DFT results

[ωB97M-V//ωB97X-D3(BJ)] gas-phase dissociation Si(OMe)3(StBu)⁻ (in loosely held pieces) → Si(OMe)3⁻ + StBu (remark: not checked against measurements): dissociation energy at 0 K = 2.95 eV
[HSE06] V_O + S near the interface of a-Al2O3 on a-InGaZnO4, 6.4 angstroms inside the InGaZnO4 (amorphous) from interface 1 (remark: one site in one model; its depth differs with its charge; not checked against measurements): binding energy (positive if bound) relative to a free S atom (charge +1 before and after) = 1.95 eV
[optB86b-vdW on r2SCAN geometries] Ti5Si3 in P63/mcm, Na diffusing by the vacancy mechanism, substitutional on the Ti site, paired with V_Ti (remark: not checked against measurements; activation energies built on it missed their lab check): migration barrier (along [001]) = 2.71 eV, upper bound on the migration barrier (in all three dimensions) = 3.25 eV, top of the highest hop in which the guest moves (above the lowest guest-vacancy pair) = 1.14 eV
[rev-vdW-DF2] SiH2F(ads) on Mo(110): shortest bond from adsorbate Si to surface Mo = 2.49 Å, shortest bond from adsorbate H to surface Mo = 1.86 Å, F-Si bond length within the adsorbate = 1.61 Å, Si-H bond length within the adsorbate = 1.75 Å
[harmonic transition-state theory on rev-vdW-DF2] CH3C(CH2)NC(CH3)NCCH2(ads) → CH2C(CH2)NC(CH3)NCCH2(ads) + H(ads) on Ni-terminated δ-Ni2Si(100) (axes b < a < c) (remark: this method missed its lab check on barriers): log10 of the forward rate constant in s⁻¹ (200 °C) = 6.4, log10 of the forward rate constant in s⁻¹ (300 °C) = 7.5, log10 of the forward rate constant in s⁻¹ (400 °C) = 8.2, log10 of the backward rate constant in s⁻¹ (300 °C, per site at unit coverages) = 8.8, log10 of the reaction probability per collision from the gas (300 °C) = 0.0
[transition-state theory on r2SCAN+rVV10] H-covered Si(111), reaction GaCl3(g) + H* → GaCl2* + HCl(g) (exchange with a surface group; the two bonds swap partners) at a surface Si atom, cell cross-section 1.15 nm² parallel to the surface (remark: not checked against measurements): log10 of the rate constant of crossing the barrier in s⁻¹ (from the adsorbed state, 800 °C) = 7.0, log10 of the rate constant of crossing the barrier in s⁻¹ (from the adsorbed state, 1000 °C) = 7.9
[ωB97M-V/SMD//B3LYP-D4] first transition state in the aqueous cleavage of the Si-N bond of Si(OH)3-N(SiH3)2 (a cluster model of silicon nitride) by water (helped by NH4⁺), 3 further explicit waters, etchant at 1 mol/L, associative path; at this point: Si-O forms and H transfer: Si-N Wiberg bond order (bond to the leaving group) = 0.42, intrinsic atomic orbital charge on the central Si = 1.83 e, intrinsic atomic orbital charge on the leaving N = -1.09 e, Si-O Wiberg bond order (forming bond) = 0.34
[r2SCAN+rVV10] Ga2O3(010) (β phase, bare surface), top Ga atom (originally bonded to 3 O) carrying 1 tfac (the surface has 1 H on its O atoms; tfac = trifluoroacetylacetonate), simulation cell with a 1.37 nm² cross-section parallel to the surface (remark: the surface is metastable, as it has a lower form): Bader charge of the Ga atom = 2.00 e, total Bader charge of the ligands = -0.67 e, outward displacement of the Ga atom = 0.42 Å, length of the Ga atom's shortest bond to the surface = 1.82 Å, number of the Ga atom's remaining bonds to the surface = 3
[r²SCAN] (-9 16 -7)/(-1 1 0) asymmetric tilt grain boundary with a 25.9° misorientation about [111] in fcc Ir: excess volume per area = 0.40 Å, shortest Ir-Ir distance = 2.39 Å
[scalar-relativistic r2SCAN] Mo + Sn system (two neutral atoms in free space), different orbitals for different spins, lowest state found: net number of unpaired spins (0.35 Å apart) = 4, net number of unpaired spins (0.4 Å apart) = 4, net number of unpaired spins (0.45 Å apart) = 4, net number of unpaired spins (0.5 Å apart) = 6, net number of unpaired spins (0.6 Å apart) = 0.00, net number of unpaired spins (0.7 Å apart) = 0.00
[DD-r2SCAN] α-quartz SiO2 in P3221, Re atom occupying a Si lattice site, lowest formation energy configuration for each q (remark: the supercell may bias an open shell's anisotropy; not checked against measurements): lowest principal value of the elastic dipole (positive if it expands the crystal) (charge +1, Fermi level at the valence band top) = -1.4 eV, middle principal value of the elastic dipole (positive if it expands the crystal) (charge +1, Fermi level at the valence band top) = 2.2 eV, highest principal value of the elastic dipole (positive if it expands the crystal) (charge +1, Fermi level at the valence band top) = 3.2 eV
[ωB97M-V//PBE0-D3(BJ)] gas-phase reaction Al(EtCp) → AlH + cyclo[C(CHCH3)CHCHCHCH] (remark: this method missed its lab check on main-group barriers; the saddle lies below the separated products): activation enthalpy at 298 K (one step) = 231.7 kJ/mol
[PBE0-D3(BJ)//ωB97X-D3(BJ)] the gas-phase dissociative ionization e⁻ + As(tBu)Cl2 → AsCl2 + tBu⁺ + 2 e⁻ (remark: not checked against measurements): thermochemical threshold energy at 0 K = 9.09 eV
[HSE06] Al7BN8 in Cm, W atom occupying an Al lattice site, ordered alloy, Wyckoff position 4b, coordinated by 4 N at an average distance of 1.90 Å (remark: spin-orbit coupling matters here, and is left out; less sure for a partly filled d or f shell; the carriers may be the host's own; a charge may not be stable; the host's gap may be too narrow): transition level above valence band (-1/-2) = 4.55 eV, transition level below conduction band (-1/-2) = 0.51 eV
[r2SCAN+rVV10] lutetium-doped Ga0.75Sc0.25N, rocksalt phase, doping level 12.5% of cation sites, fully relaxed Ga30Sc12Lu6N48 supercell, one special quasi-random structure: effective coordination number of Ga = 5.8, mean bond length of Ga = 2.142 Å, effective coordination number of Sc = 5.9, mean bond length of Sc = 2.207 Å, effective coordination number of Lu = 5.9, mean bond length of Lu = 2.257 Å
[transition-state theory on optB88-vdW//r2SCAN+rVV10] amorphous Al2O3 surface bearing 7.2 OH groups per nm², reaction O-H* + MoO2Cl2 → O-MoO2Cl* + HCl at a full inhibitor layer of 1,2,4-triazole (bound by triazole + OH* → C2H2N3* + H2O; 2.7 per nm²), surface cell area 1.11 nm², p = 10 Pa (remark: not checked against measurements; from a constrained structure, not a true saddle; one patch of a glass that a learned potential made; the slab has a lower form; with estimated vibrations): log10 of the net rate per site in s⁻¹, ignoring competing reactions (250 °C) = 2.5, log10 of the net rate per site in s⁻¹, ignoring competing reactions (400 °C) = 1.9, log10 of the net rate per site in s⁻¹, ignoring competing reactions (550 °C) = 1.5
[rev-vdW-DF2] the reaction CH3C(C)CH2* + O* → CH3C(C)CH* + OH* on Ru(0001): C-H distance in the transition state (breaking bond) = 1.45 Å, H-O distance in the transition state (forming bond) = 1.23 Å, magnitude of the transition state's imaginary frequency (rigid slab) = 1419 cm-1, net Bader charge on the adsorbate in the transition state = -1.33 e, zero-point correction to the forward barrier = -0.13 eV
[transition-state theory on r2SCAN-D4//PBE0-D3(BJ) with Lindemann falloff] gas-phase reaction CH3C(NH)NH2 → CH3CN + NH3 (remark: the same calculation in ωB97M-V missed its lab check on main-group rates): log10 of the rate constant in s⁻¹ (300 °C, in 100 Pa of N2) = -10.9
[ωB97M-V/SMD//B3LYP-D4] third intermediate in the aqueous cleavage of the Si-N bond of Si(OH)3-NH2 (a cluster model of silicon nitride) by OH⁻ with N(CH3)4⁺, 3 further explicit waters, etchant at 1 mol/L, its parts already together, associative path; at this point: adduct: Si-N Wiberg bond order (bond to the leaving group) = 0.35, intrinsic atomic orbital charge on the central Si = 1.82 e, intrinsic atomic orbital charge on the leaving N = -0.76 e
[HISS] ZnSe, Ni atom occupying a Zn lattice site, μ_tot(q = 0) = 2 μB, μ_tot(q = -1) = 1 μB (remark: such values missed their lab check): relaxation energy (charge 0, from the geometry of charge -1) = 0.21 eV, Huang Rhys factor (charge 0, from the geometry of charge -1) = 11, effective phonon energy (charge 0, along the 0/-1 configuration coordinate) = 17 meV, relaxation energy (charge -1, from the geometry of charge 0) = 0.21 eV, Huang Rhys factor (charge -1, from the geometry of charge 0) = 11, effective phonon energy (charge -1, along the 0/-1 configuration coordinate) = 17 meV
[HISS] O at an interstitial site in low-density amorphous InGaZnO4, ρ = 5.24 g cm⁻³, at a site where it rests at charge 0 as a peroxide ion, with O bonded to Ga at 1.99 Å, In at 2.21 Å, and O bonded to Zn at 2.07 Å, In at 2.25 Å, Zn at 2.29 Å (remark: a learned potential made the glass; not checked against measurements, and a related check on crystals missed; a single hole may be bound too weakly; one site in one model; a lower form of another sort isn't counted): transition level below conduction band (0/-1) = 0.69 eV, transition level above valence band (0/-1) = 2.69 eV
[scalar-relativistic PBE0] an isolated pair of neutral H and Zn atoms, lowest electronic state found, head-on collision, by centre-of-mass energy (remark: not checked against measurements): distance of closest approach (at 1 eV) = 1.152 Å, distance of closest approach (at 3 eV) = 1.037 Å, distance of closest approach (at 10 eV) = 0.846 Å, distance of closest approach (at 30 eV) = 0.636 Å, distance of closest approach (at 100 eV) = 0.428 Å, distance of closest approach (at 300 eV) = 0.2841 Å
[ωB97M-V/C-PCM//B3LYP-D4] the aqueous cleavage of the Si-N bond of Si(OH)3-NH2 (a cluster model of silicon nitride) by water, 3 further explicit waters, in pure water, an alternative to the lowest path found, associative path (remark: this method missed its lab check; ωB97M-V's Si-N barriers are far below those from measured etch rates): Gibbs energy barrier at 25 °C (largest rise from the reactants or any minimum reached first) = 61.8 kJ/mol
[r2SCAN+rVV10 on rev-vdW-DF2 geometries] bare m-WO3(001) surface, ordered monolayer of the sulfonic acid C18H38O3S (R-SO3H → RSO3* + H*, R = octadecyl, H* on a surface anion), coverage 3.69 molecules nm⁻², 2 per surface cell (remark: not checked against measurements): reaction energy per molecule (from the uncoated surface and the gas, negative if favourable) = -2.80 eV
[PBE0-D3(BJ)] the gas-phase reaction Sc(tBu)3 → ScH(tBu)2 + Me2C=CH2: magnitude of the transition state's imaginary frequency = 473 cm-1, C-H distance in the transition state (breaking bond) = 1.819 Å, Sc-C distance in the transition state (breaking bond) = 2.436 Å, Sc-H distance in the transition state (forming bond) = 1.883 Å
[HSE06 + Boltzmann transport with a constant mean free path] CsRu2As2 in I4/mmm, r2SCAN-optimized geometry (remark: the same calculation in r2SCAN missed its lab check; so anisotropic that a polycrystal's value can lie far from the mean): ordinary weak-field Hall coefficient at 295 K (negative if electron-like) (field along a) = 5.19 ×10⁻¹⁰ m³/C, ordinary weak-field Hall coefficient at 295 K (negative if electron-like) (field along c) = 6.83 ×10⁻¹⁰ m³/C, ordinary weak-field Hall coefficient at 295 K (negative if electron-like) (averaged over directions) = 5.74 ×10⁻¹⁰ m³/C
[r2SCAN-D4//PBE0-D3(BJ)] the gas-phase reaction Sn(hmds)2 + HF → SnF(hmds) + SiMe3(NHSiMe3), hmds: bis(trimethylsilyl)amido (remark: not checked against measurements): reaction enthalpy at 298 K = -88.0 kJ/mol
[r2SCAN+rVV10] Cr on W's site beside an adatom of H in free-standing monolayer 2H-WS2: most stable charge with Fermi level in mid gap = 0.00 e
[r2SCAN on r2SCAN+rVV10 geometries] free-standing (010) slab of monoclinic (P21/c) ZrO2 with 4 cation layers, clean slab (remark: not checked against measurements; the film left that phase as it relaxed, and what it became depends on the search): excess energy per surface area (mean of both faces, relative to the crystal) = 1.180 J/m², energy relative to the bulk monoclinic (P21/c) phase = 493.5 meV per cation, magnitude of the difference between its faces' vacuum levels = 0.00 eV
[HSE06] vacancy of Mo in free-standing monolayer MoSSe (Janus 2H) (remark: such values missed their lab check): transition level above valence band (+1/0) = 0.15 eV, transition level below conduction band (+1/0) = 1.95 eV, transition level relative to the vacuum level (+1/0) = -5.91 eV, transition level above valence band (0/-1) = 1.09 eV, transition level below conduction band (0/-1) = 1.01 eV, transition level relative to the vacuum level (0/-1) = -4.97 eV
[r2SCAN+rVV10] 2×1 reconstruction of the Si0.5Ge0.5 (100) surface terminated with one hydrogen per dimerized atom, reaction Ge-H* + SiH2Cl2 → Ge-Cl* + SiH3Cl, cell footprint 1.22 nm² (remark: one random arrangement of the alloy): Ge-Cl distance at the transition state (a bond that the reaction forms) = 2.71 Å, Si-H distance at the transition state (a bond that the reaction forms) = 1.54 Å, Ge-H distance at the transition state (a bond that the reaction breaks) = 1.86 Å, Si-Cl distance at the transition state (a bond that the reaction breaks) = 2.53 Å, lower bound on the transition state's imaginary frequency = 123 cm-1, zero-point correction to the transition-state energy (relative to the separated reactants) = 0.00 eV
[ωB97X-D3(BJ)] gaseous AsCl2(OEt)⁺, doublet, cation of: dichloro(ethoxy)arsine (remark: the ion is at best metastable): highest Hirshfeld spin population on one Cl atom = 0.17, Hirshfeld spin population on the ethoxo ligand = 0.23